Computed values

Q: What does DFT (PBEsol) give for hexagonal CMgN₂ (11-20) (P6₃/mmc) (4.9 Å thick film)?
A: The surface energy is 0.83 J/m2.